Calculated properties

Formula & System & Functional & Widest C–Mn–H angle [deg] \\
\hline
gaseous MnH(CO)5⁻ & doublet, anion of: pentacarbonylhydridomanganese & ωB97X-D3(BJ) & 175 \\